Computed values

1. HfTiNb2Co2Si4 (space group Cm): r2SCAN Hf–neighbour distance averaged over the 16 closest atoms 2.930 Å, Ti–neighbour distance averaged over the 16 closest atoms 2.905 Å